First-principles data

SiO₂ (amorphous, surface OH: 4.1 nm⁻²), band of the Si-O stretch of O bonded to Hf and Si (mixed with the symmetric Hf-O stretch of O bonded to Hf and Si; motion of the slab's own bonds; the higher in wavenumber of 2 such; one mode per cell) at the reacting site after the step (O)2HfCl2* + H2O → (O)2HfCl(OH)* + HCl (earlier: HfCl4 binds at O-H and loses Cl as HCl, then the grafted group loses Cl as HCl to another O-H), 1.5 nm² per periodic cell by PBEsol (remark: one small patch, and a learned potential made the glass; the product may have lower forms) => mean length of the stretching bonds 1.606 Å